DFT results

LiSbS₂ (P4₁2₁2) by r2SCAN+rVV10 => calculated band gap 0.69 eV
LaCs₂F₅ (I4̄m2) by r2SCAN => calculated band gap 5.06 eV
Ga₂CdCu₂Te₅ (C2) by r2SCAN => density 5.87 g/cm³, energy above competing phases 18 meV/atom, cohesive energy 2.96 eV/atom
Tl₃RhSr (Pm3̄m) by r2SCAN => density 9.22 g/cm³, cohesive energy 2.86 eV/atom, states at Fermi level 0.698 per eV per atom
Nb₂KCl₁₁ (P1̄) by r2SCAN+rVV10 => calculated Kane energy of the transition across the least direct gap 0.00 eV
LiTiPtIn (F-43m) by r2SCAN, of the electrons alone, at long wavelengths => refractive index 4.460, birefringence 0.000
Li10Sc3TeBr17 (P2/m) by r2SCAN => electronic permittivity 3.59, lowest optical vibration 12 cm⁻¹, highest vibration at Γ, with the longitudinal shift 366 cm⁻¹, largest principal refractive index 1.93, largest principal Born charge of Sc 3.91 e
TaMoSe4 (Pm) by r2SCAN with spin-orbit coupling => mean spin splitting at the Fermi level in r2SCAN 145 meV
NiCu₃CsTe₃ (Pmm2) by r2SCAN+rVV10 => density 6.61 g/cm³, energy above competing phases 93 meV/atom, cohesive energy 3.49 eV/atom, states at Fermi level 0.47 per eV per atom
InHgNb₃Ti₃ (Pmm2) by PBEsol with the coupling to phonons => Sommerfeld coefficient γ 25.51 mJ/(mol K²)
cubic CaRbF₃ by the Bethe-Salpeter equation (on r2SCAN's bands) => binding energy of the lowest singlet exciton by the Bethe-Salpeter equation 1.433 eV, height of the first bright exciton above the lowest singlet 0.000 meV, separation of the lowest singlet from the first that isn't dark 0.000 meV, total oscillator strength of the first bright exciton 11.47 per nm³, best-polarised oscillator strength of the first bright exciton 11.5 per nm³, height of the lowest singlet exciton above the lowest triplet 231.5 meV
Li2AgSn2 (I41/amd) by PBEsol => volume 20.5 Å³ per atom
Cs3AgO (Pm-3m) by r2SCAN => magnetic moment 0.00 μB per atom
AlMgNaF₆ (R3) by r2SCAN (remark: without LO-TO splitting) => highest zone-center phonon 624 cm⁻¹
HF (Cmc2₁) by PBE0 => calculated band gap 11.00 eV
Ga₃Ca (Pm3̄m) by r2SCAN, from the optical spectrum => plasma energy of the free electrons 7.71 eV